Computed values

[DFT (PBEsol)] KSr2O6I [R-3]: heat of formation = -1.90 eV per atom
[DFT (r2SCAN)] BeLiVO4 [No. 82], under biaxial strain of +0.75% in the (100) plane: static ε_r = 7.4
[PET-MAD-S 1.6 (machine-learned potential)] IrCu8 [No. 139], under uniaxial strain of -1.5% in the [110] direction (remark: without LO-TO splitting): highest phonon wavenumber at q = 0 (without LO–TO splitting) = 235 cm⁻¹
[DFT (r2SCAN)] LaIrAl6 [No. 123]: cell parameter a = 4.293 angstrom, c-axis lattice parameter = 8.407 angstrom, crystallographic density D_x = 5.284 g/cc, mean NN distance = 2.622 angstrom